Computed values

r²SCAN run on Cr2Co [I4/mmm, tetragonal], (101) surface, 9.4 Å thin film finished: ⟨d_NN⟩ = 2.337 Å, film thickness measured between the outermost atomic centers = 8.248 Å, minimum interatomic distance = 2.204 Å